Calculated properties

TiI4(ads) + AlCl3(ads) → AlCl3I(ads) + TiI3(ads) on Al-terminated γ-TiAl(110) / rev-vdW-DF2 (remark: DFT didn't follow the whole path) / Ti-I bond length in the transition state (breaking bond): 2.67 Å / TS I···Al distance (bond formation): 4.64 Å / ν‡ (magnitude of the imaginary frequency, fixed slab): 25 cm^-1 / transition-state net Bader charge of the adsorbate: -2.17 e / ZPE correction to the forward barrier: -0.01 eV